We ran r2SCAN meta-GGA on BaPtP2 [P2/m] and found that its unscreened plasma energy of the conduction electrons is 1.81 eV, its minimum unscreened plasma energy over polarizations is 1.17 eV, its lowest volume plasmon energy Ep is 12.70 eV, its solar absorptance αs (opaque) is 61 %, its T_lum (film thickness 10 nm) is 35 % and its width of the energy range where the principal components of Re ε differ in sign is 0.00 eV.
We ran r2SCAN meta-GGA on orthorhombic Ti3Nb2In3 [Immm, no. 71] and found that its plasma energy ħω_p is 2.42 eV, its r.m.s. Fermi speed is 2.67 ×10⁵ m/s, its ρ0 × λ is 24.1 ×10⁻¹⁶ Ω m², its lowest free-carrier plasma energy is 1.83 eV, its largest principal value of ωp is 3.27 eV and its ρ × λ (best axis) is 13.7 ×10⁻¹⁶ Ω m².
When monoclinic ordered Rb0.5K1.5AuSb [Pm, no. 6] is calculated with r2SCAN+rVV10, the Sb 5s orbital occupancy per atom is 1.7, the occupied Sb 5s band center relative to the valence band maximum is -8.47 eV, the Sb 5p orbital occupancy per atom is 4.4 and the occupied Sb 5p band center relative to the valence band maximum is -1.38 eV.
We ran r2SCAN+rVV10 on orthorhombic SrPdSnSb [Cmcm, no. 63] and found that its average volume per atom is 26 Å³ per atom.
We ran r2SCAN meta-GGA on orthorhombic Y4MgCu3 [Pmmm, no. 47] and found that its formation enthalpy is -0.1 eV/atom.
When Fe3Ni12Si [P4/mmm] is calculated with r2SCAN meta-GGA, the principal EFG component Vzz at the Si site is -0.14 ×10²¹ V/m² and the silicon electric field gradient (EFG) asymmetry parameter is 0.00.
We ran r2SCAN meta-GGA on Ba5PtN [C2/c] and found that its principal EFG component Vzz at the N site is 0.65 ×10²¹ V/m², its nitrogen electric field gradient (EFG) asymmetry parameter is 0.56, its N quadrupolar coupling magnitude is 0.323 MHz and its highest zero-field quadrupole resonance frequency of the N nuclei is 0.288 MHz.
When cubic TiCoRhGa [F-43m, no. 216] is calculated with r2SCAN meta-GGA, the plasma energy ħω_p is 2.99 eV, the r.m.s. Fermi speed is 3.76 ×10⁵ m/s and the ρ0 × λ is 21.8 ×10⁻¹⁶ Ω m².
When monoclinic C10H17NO3 [P2_1, no. 4] is calculated with r2SCAN + SOC, the energy separation of the spin-split valence bands is 0.00 meV and the spin-splitting energy ΔE (CB) is 0.00 meV.
We ran r2SCAN meta-GGA on tetragonal Mg4Rh3Pt [I4/mmm, no. 139] and found that its first-neighbor distance r(Mg–Rh) is 2.67 Å and its first-neighbor distance r(Mg–Pt) is 2.69 Å.
When triclinic Pr5Si2O8(SeO3)3F [P-1, no. 2] is calculated with HSE06 hybrid DFT (remark: 4f levels left out), the calculated Eg (direct) is 5.65 eV.
We ran r2SCAN meta-GGA on orthorhombic Y2NiPd [Pmn2_1, no. 31] and found that its average Bader charge of Y is 1.57 e, its average Bader charge of Ni is -1.40 e and its average Bader charge of Pd is -1.74 e.
When rhombohedral Y3MgNi8 [R3m, no. 160] is calculated with r2SCAN meta-GGA, the Y 4d projected DOS at the Fermi level (states/eV per Y atom) is 0.28 and the Ni 3d projected DOS at the Fermi level (states/eV per Ni atom) is 0.63.
When triclinic C20H20MnN6O10 [P-1, no. 2] is calculated with r2SCAN+rVV10, the effective mass of electrons is 6.60 m_e.
We ran r2SCAN+rVV10 on tetragonal ordered SrMg0.5Zn0.5Bi2 [I-4m2, no. 119] and found that its unscreened plasma energy of the conduction electrons is 4.00 eV, its minimum unscreened plasma energy over polarizations is 0.53 eV, its lowest volume plasmon energy Ep is 1.66 eV, its photon-energy span of the clear window above the plasmon is 0.00 eV, its solar absorptance αs (opaque) is 51 % and its T_lum (film thickness 10 nm) is 39 %.
We ran r2SCAN meta-GGA on tetragonal ScMn2B2 [I4/mmm, no. 139] and found that its relative change in magnetic moment per unit volumetric strain, (dM/M)/(dV/V) is 2.03 and its bulk modulus under hydrostatic loading is 143 GPa.